DFT (r2SCAN) predicts that antiperovskite Yb3SnO (space group Pm-3m) has a shear modulus of 53 GPa and a Young's modulus of 126 GPa.
DFT (r2SCAN) predicts that PKU-5 (Al4B6O15) has a shear modulus of 80 GPa and a Young's modulus of 195 GPa.
r2SCAN+rVV10 gives GaGe6Te8 (space group R-3) a shear modulus of 11 GPa and a Young's modulus of 29 GPa.
r2SCAN+rVV10 gives gamma′-gallium selenide (space group R-3m) a shear modulus of 20 GPa and a Young's modulus of 50 GPa.